Calculated properties

Calculations on O2 on Ru(0001) at +2% strain, with oxygen at 1/2 ML with r2SCAN (our DFT code, free layers: 2, k points: 12, layers: 4) yield a O2 dissociation barrier of 0.00 eV, a O2 dissociative adsorption energy of -4.08 eV and a work function before O2 arrives of 5.81 eV. With LDA (CP2K, on a learned potential's structure), we obtain for a Σ3(111) grain boundary in Mo with C in hole 1, in a 3-fold cell a specific resistance of 0.803 fΩ m². Calculations on the SnHF + H$_{3}$Si–F insertion reaction with CCSD(T) at the basis limit yield a binding energy of the complex of 34.82 kJ/mol, an insertion barrier of 103.57 kJ/mol and a reaction energy of 13.63 kJ/mol. With HSE06 + spin-orbit coupling, we obtain for As substituting for Si in plane 3 (site 1, 4 Si neighbors) at the a-Ti$_{0.33}$Si$_{0.67}$/Si interface, sample 4 a segregation energy from the bulk of -0.77 eV and a shift of the electron barrier of -0.806 eV. Calculations on oxygen on Ti(0001) at -2% strain with the mean of r2SCAN and BEEF-vdW yield a O adsorption energy at 1/4 ML of -6.03 eV, a O adsorption energy from 1/4 to 1/2 ML of -5.63 eV, a O adsorption energy from 1/2 to 1 ML of -4.79 eV and an energy of swapping the top two layers under oxygen of 0.00 eV/atom. Calculations on the O→Si⁴⁺→O hopping path of O in a-SiO$_{2}$ (structure B, site 32, θ(Si–O–Si) = 129°, 137°) with HSE yield an energy change in the hop of 0.140 eV. With RPA (GPAW), we obtain for the O-covered Co–Ni–Co(0001) surface under a strain of +2% a O adsorption energy at 1/4 ML of -2.21 eV and a O adsorption energy from 1/4 to 1/2 ML of -1.69 eV. With a tunnelling model on HSE06 + spin-orbit coupling, we obtain for the P-doped a-Ti$_{0.33}$(Si,Ge)0.67/Si$_{0.5}$Ge$_{0.5}$ contact (sample 3, dopant on Ge site 3 in plane 2, with 1 Ge and 3 Si neighbors) a log10 of the contact resistivity in Ω cm² of -9.43. Calculations on boron diffusion via the Si⁰–Si²⁺–O pathway at the SiO$_{2}$/Si(110) interface (model E, entry 30, d(Si–Si) = 2.35 Å, ∠Si–O–Si = 138°, charge q = +1) with HSE06 (VASP, on relaxed structures, arrangements: 3) yield a formation energy relative to the atom in crystalline Si and a host with the same charge of 1.52 eV. Calculations on C diffusing via O-Si⁴⁺-O in a-SiO$_{2}$ (model C, site 79, Si-O-Si bond angles of 138° and 132°) with HSE06 (VASP, on relaxed structures) yield a migration barrier of 2.32 eV. Calculations on F hopping along Si³⁺-O-Si³⁺ at a Si(111)/SiO2 interface, model C (across 22: Si-O-Si 136°) at -2.4% strain with charge -1 with PET-MAD (a learned potential) yield a formation energy relative to the atom in crystalline Si and a host with the same charge of -1.50 eV. With r2SCAN (VASP), we obtain for oxygen on Zr(0001), after 10 L of O2 at 450 K an adsorption energy of the last O atoms of -6.31 eV and a mean O adsorption energy of -6.28 eV. With r2SCAN (our DFT code, on a learned potential's structure, coarse mesh), we obtain for the O-decorated Σ9(114) GB of W (interstitial position 1) a segregation energy per defect of -2.23 eV and a boundary energy of 0.96 J/m². Calculations on As for Ge in the film (site 3, with 1 Ti and 3 Ge as neighbours) at a contact of amorphous Ti0.50(Si,Ge)0.50 on Si0.5Ge0.5, sample 11 with r2SCAN (VASP, unrelaxed) yield a segregation energy from the bulk of -1.07 eV and a shift of the electron barrier of -0.096 eV. Calculations on a Σ3(111) grain boundary in Co with N for its tight atom, in a 4-fold cell with r2SCAN (VASP, cutoff ev: 450, mesh ang: 32) yield a segregation energy per defect of 0.83 eV and a boundary energy of 0.78 J/m². With r2SCAN (VASP, relaxed, cells: 2), we obtain for wide sample 4 of the Si/amorphous Ti$_{0.50}$Si$_{0.50}$ junction with Si replaced by B at site 1 of the film (coordination shell of 2 Ti and 4 Si) a segregation energy from the bulk of -1.13 eV, a shift of the electron barrier of 0.025 eV and a volume added by the dopant of -10.6 Å³. With CCSD(T) (PySCF, jul-cc-pV(D+d)Z), we obtain for the F$_{2}$(HO)Si–OCH$_{3}$ molecular system a reaction energy with an F atom of -1.539 eV. Calculations on the O-covered Al–W–Al(111) surface under a strain of +2% with the mean of r2SCAN and BEEF-vdW yield a O adsorption energy at 1/4 ML of -4.24 eV, a change in work function at 1/4 ML of -0.03 eV and an energy of swapping the top two layers under oxygen of 0.99 eV/atom. Calculations on the Ir Σ13(134) GB with interstitial B (site 3), substitutional F (expanded site) and substitutional N (compressed site) with r2SCAN (our DFT code, on a learned potential's structure, mesh ang: 24) yield a segregation energy per defect of -1.81 eV and a boundary energy of -0.42 J/m². With HSE06 (VASP, on relaxed structures), we obtain for S migration along Si³⁺–O–Si⁴⁺ in model C of the Si(110)/SiO$_{2}$ interface (across site 12, Si–O–Si bond angle 136°) a formation energy relative to the atom in crystalline Si of 2.88 eV. Calculations on the O-covered Ru–Rh–Ru(0001) surface under a strain of -1% with r2SCAN (VASP, free layers: 2, k points: 12, layers: 4) yield a O adsorption energy at 1/4 ML of -3.00 eV and a upright O vibration at 1/4 ML of 500 cm⁻¹. With HSE, we obtain for P hopping along Si³⁺-O-Si³⁺ at a Si(110)/SiO2 interface, model C (across 19: Si-O-Si 138°) a formation energy relative to the atom in crystalline Si of 3.08 eV, an energy change in the hop of 0.09 eV and a migration barrier of 1.31 eV. With kinetic Monte Carlo on the mean of r2SCAN and BEEF-vdW, we obtain for O/Nb(110) (10 L O$_{2}$ at 450 K) an oxygen coverage of 0.51 ML. With r2SCAN (our DFT code, on VASP's structure, k points: 4), we obtain for substitutional Sn on Si site 2 (2 Ti and 2 Si neighbors) in layer 1 of the a-Ti$_{0.50}$Si$_{0.50}$/Si interface (sample 10) a segregation energy from the bulk of -0.72 eV and a shift of the electron barrier of 0.005 eV. Calculations on P diffusion via the O–Si⁴⁺–(CH$_{2}$)_O path at the Si(111)/SiO$_{2}$ interface (model A, site 36, ∠Si–O–Si = 159°, 132°) with r2SCAN (VASP, relaxed, arrangements: 3) yield an energy change in the hop of -0.06 eV. With r2SCAN (our DFT code, on a learned potential's structure, mesh ang: 24, spin orbit: True), we obtain for a Σ9(114) grain boundary in W (structure 2) with Cl at both interstitial site 2 and the spacious substitutional site a segregation energy per defect of -2.92 eV. Calculations on As hopping along O-Si⁴⁺-O in amorphous SiO2 with an oxygen vacancy (around 105: Si-O-Si 144° and 167°) with HSE yield a formation energy relative to the atom in crystalline Si of 3.69 eV. With BEEF-vdW (Quantum ESPRESSO, free layers: 2, k points: 12, layers: 6), we obtain for chemisorbed O on 1 ML of Mo on Ag-covered Au(111) a O adsorption energy at 1/4 ML of -4.68 eV. With CCSD(T) (Psi4, basis: cc-pV(T+d)Z), we obtain for the reaction in which BF inserts into the bond between H$_{3}$Si and SiHCl$_{2}$ an insertion barrier of 96.78 kJ/mol. With CCSD(T) at the basis limit, we obtain for the reaction of two HF with F(HO)2Si-OSiH3 a barrier of 0.136 eV and a reaction energy of -0.132 eV. Calculations on the insertion of SiH2 into H3C-SiH3 with MP2 (Psi4) yield an insertion barrier of 40.72 kJ/mol. Calculations on S-doped a-Ti$_{0.33}$(Si,Ge)0.67/Si$_{0.5}$Ge$_{0.5}$ contact sample 4 (dopant on Si site 2, plane 3, coordination: 1 Ge + 3 Si) with r2SCAN (our DFT code, unrelaxed) yield a segregation energy from the bulk of -0.13 eV and a shift of the electron barrier of -0.217 eV.